Simulation summary

crystal	symmetry	case	method	specific surface energy [J/m2]
ZrWMo	Imma	(011) surface	r2SCAN meta-GGA	3.14